DFT results

At the LAK level, CaPdPb (Pnma) (r2SCAN structure, axes b < a < c) shows a specific Sharvin conductance, (111) plane of 0.372 ×10¹⁵ S/m².
According to DFT-PBEsol, Al<sub>8</sub>Mo<sub>3</sub> intermetallic (C2/m) (remark: not checked against measurements; it has a gap in HSE06, so may be no metal) has a specific Sharvin conductance, (001) plane of 0.0203 ×10¹⁵ S/m², a specific Sharvin conductance, (100) plane of 0.0237 ×10¹⁵ S/m², a specific Sharvin conductance, (010) plane of 0.0167 ×10¹⁵ S/m², a specific Sharvin conductance, (110) plane of 0.0177 ×10¹⁵ S/m², a specific Sharvin conductance, (101) plane of 0.0228 ×10¹⁵ S/m² and a specific Sharvin conductance, (011) plane of 0.0173 ×10¹⁵ S/m².